Calculated properties

oxygen on a monolayer of Rh on Ru(0001), after 10 L of O2 at 450 K / BEEF-vdW (VASP) / Ead of the most recently adsorbed O atoms -1.59 eV / average O adsorption energy -1.66 eV
oxygen on a monolayer of Mo on W(110), after 1000 L of O2 at 250 K / r2SCAN (VASP) / Ead of the most recently adsorbed O atoms -3.40 eV / average O adsorption energy -3.98 eV